GGA-PBEsol gives the Rh7Cr3 (110) surface [C2/m] (14.4 Å thick) (remark: not the ground state) a mean density of states in a window of roughly ±0.2 eV centred on E_F of 1.161 states/eV per atom, a spin polarization near E_F of 31.28 % and a maximum local spin moment of 2.642 μB.
SevenNet-l3i5 (machine-learned potential) gives Mg6CoNiAu4 [I4/mmm] (remark: doubtful: the cell and its end members may not have kept one structure) an energy of mixing ΔE_mix (reference states: Mg3NiAu2 and Mg3CoAu2, both in space group P4/mmm) of 0.067 meV/atom.
AM05 predicts that the In4AuNi (101) surface [P4/mmm] (11.0 Å thick) (remark: doubtful: it includes the strain energy of another functional's geometry) has a surface formation energy of 0.88 J m-2.
GGA-PBEsol predicts that a neutral S interstitial in Sn3Ge3STe5 [P1] (24-atom cell) has a calculated HOMO-LUMO energy gap ΔE_HL of 0.070 eV.